First-principles data

| Compound | Symmetry | Theory | Remark | Energy of mixing from KVF2Cl2 and KVH2Cl2 in the P4/mmm structure [meV/atom] |
|---|---|---|---|---|
| V2K2HF3Cl4 | Fmmm, orthorhombic | N12 | doubtful: it includes the strain energy of another functional's geometry | -1.298 |